GeSi3C3Sn (Pm), ε_[001] = -0.75%, uniaxial; r²SCAN; longest distance from Si to its first shell of neighbours 2.012 Å; mean transverse strain 0.128 %